Simulation summary

| Compound | Space group | Case | Method | Remark | Formation enthalpy [eV atom⁻¹] |
|---|---|---|---|---|---|
| NbHfSi₂ | R-3m, #166 | - | TPSS | doubtful: it includes the strain energy of another functional's geometry | -0.4 |
| CdMg2O3 | P3m1 | - | SevenNet-l3i5 (machine-learned potential) | - | -2.0 |
| In₄CdAs₄Te | R3m, #160 | - | PBE+D3(BJ) | doubtful: it includes the strain energy of another functional's geometry | -0.2 |
| Ga₂AlPtEu | Imm2, #44 | - | r2SCAN | doubtful: it includes the strain energy of another functional's geometry | -0.8 |
| BaLu2Ni2O7 | C2/m | - | PBE+U | - | -2.6 |
| Pb₅C₂Ge₂Sn | R3m, #160 | - | PBEsol | - | 0.8 |
| Mo₃TiN₄ | P-6m2, #187 | - | PBEsol | - | -0.9 |
| TaSiC2 | P3m1 | P3m1 order with 12% unlike pairs | PBEsol | - | 0.0 |
| VBiC₂ | P6₃mc, #186 | - | PBE | doubtful: it includes the strain energy of another functional's geometry | 0.9 |
| Al₂CuRh | C2/m, #12 | - | PET-OMat-S (machine-learned potential) | - | -0.5 |
| CoPtSi | F-43m, #216 | - | PBEsol | - | -0.5 |
| SnHfPb₂O₆ | P4/mmm, #123 | - | MS2 | doubtful: it includes the strain energy of another functional's geometry | -2.1 |
| Fe5Co6Pt2Cu | P4mm | - | PBEsol | - | 0.0 |
| Cu₂SbBr | R-3m, #166 | - | PBE | - | 0.0 |
| WCo3PtFe3 | P-4m2 | - | PBEsol | - | 0.0 |
| WTaS₄ | P-6m2, #187 | - | optB88-vdW | - | -1.2 |